rutile GeO2 (P42/mnm), Sc on Ge's site, in its lowest form at each charge
functional: DD-r²SCAN
remark: not checked against measurements
defect relaxation volume in charge state -1 at E_F = E_VBM: 9.1 Å3
relaxation volume (charge state -1, electron reservoir at the CBM): 0.7 Å3
biaxial strain coefficient of the formation energy ((001) plane, tensile strain positive) in charge state -1, Fermi energy at the valence-band maximum: -170 meV/%
formation energy strain slope, uniaxial tension ∥ [100], q = -1, E_F − E_VBM = 0: -45 meV/%

baddeleyite (O2Zr), V_O-Sr_Zr complex, charge-state-specific ground-state geometry
functional: DD-r²SCAN
remark: not checked against measurements
defect relaxation volume in charge state -2 at E_F = E_VBM: 10.6 Å3
relaxation volume (charge state -2, electron reservoir at the CBM): 10.0 Å3
biaxial strain coefficient of the formation energy ((001) plane, tensile strain positive) in charge state -2, Fermi energy at the valence-band maximum: -258 meV/%
formation energy strain slope, uniaxial tension ∥ [100], q = -2, E_F − E_VBM = 0: -115 meV/%

α-quartz O2Si (P3221), S_O-Mg_Si complex, charge-state-specific ground-state geometry
functional: DD-r²SCAN
remark: not checked against measurements
defect relaxation volume in charge state -1 at E_F = E_VBM: 28.0 Å3
relaxation volume (charge state -1, electron reservoir at the CBM): 7.3 Å3

O4SiZr (I41/amd), V_O-Al_Si complex, charge-state-specific ground-state geometry
functional: HSE06
remark: not checked against measurements
defect relaxation volume in charge state +1 at E_F = E_VBM: 3.4 Å3
relaxation volume (charge state +1, electron reservoir at the CBM): 7.8 Å3
biaxial strain coefficient of the formation energy ((001) plane, tensile strain positive) in charge state +1, Fermi energy at the valence-band maximum: -41 meV/%
dE_f/dε for uniaxial stress ∥ [100] (ε > 0 in tension, q = +1, E_F = E_VBM, min. over orientations): -91 meV/%
upper limit over orientations of the formation energy vs. tensile strain slope, uniaxial stress along [100], charge +1, Fermi energy at the valence band edge: 52 meV/%

4H-CSi (P63mc), P_C-Be_Si complex, charge-state-specific ground-state geometry
functional: r2SCAN
remark: not checked against measurements
defect relaxation volume for q = 0: 8.2 Å3
strain derivative of the formation energy in charge state 0 under tensile biaxial strain in the (001) plane: -174 meV/%
dE_f/dε for uniaxial stress ∥ [100] (ε > 0 in tension, q = 0, min. over orientations): -124 meV/%
strain sensitivity of the defect formation energy under [100] uniaxial tensile stress, signed maximum over orientations (q = 0): -42 meV/%

diamond cubic Si, Mn_i-Au_Si complex, charge-state-specific ground-state geometry
functional: r2SCAN
defect relaxation volume in charge state +1 at E_F = E_VBM: 9.7 Å3
relaxation volume (charge state +1, electron reservoir at the CBM): 6.9 Å3
biaxial strain coefficient of the formation energy ((001) plane, tensile strain positive) in charge state +1, Fermi energy at the valence-band maximum: -74 meV/%
dE_f/dε for uniaxial stress ∥ [110] (ε > 0 in tension, q = +1, E_F = E_VBM, min. over orientations): -69 meV/%
upper limit over orientations of the formation energy vs. tensile strain slope, uniaxial stress along [110], charge +1, Fermi energy at the valence band edge: -1 meV/%

zinc-blende GaAs (F-43m), Os on Ga's site, in its lowest form at each charge
functional: DD-r²SCAN
defect relaxation volume in charge state +1 at E_F = E_VBM: -1.2 Å3
relaxation volume (charge state +1, electron reservoir at the CBM): 16.9 Å3
biaxial strain coefficient of the formation energy ((001) plane, tensile strain positive) in charge state +1, Fermi energy at the valence-band maximum: 7 meV/%
formation energy strain slope, uniaxial tension ∥ [110], q = +1, E_F − E_VBM = 0: 3 meV/%

monoclinic HfO2 (P21/c), S_O-Ca_Hf complex, charge-state-specific ground-state geometry
functional: r2SCAN
remark: not checked against measurements
defect relaxation volume in charge state +2 at E_F = E_VBM: 16.1 Å3
relaxation volume (charge state +2, electron reservoir at the CBM): 17.9 Å3
biaxial strain coefficient of the formation energy ((001) plane, tensile strain positive) in charge state +2, Fermi energy at the valence-band maximum: -346 meV/%
formation energy strain slope, uniaxial tension ∥ [100], q = +2, E_F − E_VBM = 0: -120 meV/%